DFT results

1. MnSn₆ (Cmcm): WC net magnetic moment 0.4 μB/atom
2. CuNb₂O₆ (C2/m): TASK (remark: not the ground state) net magnetic moment 0.1 μB/atom
3. Bi₂FeO₆Ti (R-3), (0001) biaxial strain, ε = +3%: DFT-r2SCAN net magnetic moment 0.4 μB/atom
4. CsCl-type AsU: r2SCAN+SOC net magnetic moment 1.4 μB/atom
5. BMn₆Zr₂ (Fm-3m), parallel (FM) spin order: WC net magnetic moment 1.2 μB/atom
6. AsCe₂Cl₂I (P4mm): DFT-PBEsol net magnetic moment 0.3 μB/atom
7. Cu₉Mn₂Sb (P4/mmm): PBEsol+SOC net magnetic moment 0.7 μB/atom
8. S₅TeVW₂ (P3m1): r2SCAN+D3(BJ) net magnetic moment 0.1 μB/atom
9. NbCo4Mo5 (P4/mmm), on the lattice of NbW4Mo5: GAM net magnetic moment 1.0 μB/atom
10. Co₃HgZn₂Zr₃ (Amm2): HISS net magnetic moment 0.4 μB/atom
11. Co₂ReSi (Fm-3m): PBEsol+SOC net magnetic moment 0.7 μB/atom
12. FeO2Br (C2/m): optPBE-vdW net magnetic moment 0.0 μB/atom
13. ZrMnRh2 (P4/mmm): DFT (LDA) net magnetic moment 0.0 μB/atom
14. Al₂CrGe (I4/mmm): BEEF-vdW net magnetic moment 0.0 μB/atom
15. AgAl₄CoRu₃ (Fmm2), (001) biaxial strain, ε = +2.4%: DFT-HSE06 net magnetic moment 0.3 μB/atom
16. FeIr₃ (Pm-3m): PBEsol+SOC net magnetic moment 0.0 μB/atom